First-principles data

VHfO4 [I-4m2] by r2SCAN -> DOS within ~0.2 eV of E_F 0.568 states/eV per atom, spin polarisation in the vicinity of the Fermi level 100 %, highest spin moment of any atom 1.084 μ_B